DFT results

Task: estimate the SevenNet-0 (machine-learned potential) result for Al₂Ni in P3̄m1, No. 164.
Answer: volume 13.8 Å³ per atom

Q: What does MACE-MPA-0 (machine-learned potential) give for Al₃YLa₂O₉ in Cmmm, No. 65 (-0.8% biaxial strain in the (001) plane)?
A: The volume is 10.7 Å³ per atom.